Simulation summary

bare Cu(100) slab, surface Cu atom (bonded to 8 Cu, and to C and Ru of the adsorbate; 0.1 Å above the adsorbate-free surface's top heavy atom) beside intact adsorbed Ru(EtCp)2, coverage 0.99 per nm² by r²SCAN ΔSCF on r²SCAN+rVV10 geometries (remark: its lab check passed, but had no case like this; partly dissociated, with a bond stretched by over 18%) => E_B(Cu 2p3/2) (E_F = 0, calibrated to one experimental line) 932.81 eV, Cu 2p3/2 binding energy shift relative to the substrate peak 0.01 eV, initial-state part of BE(Cu 2p3/2) − BE(substrate Cu 2p3/2) 0.14 eV, ΔBE_final(Cu 2p3/2) vs. substrate peak -0.13 eV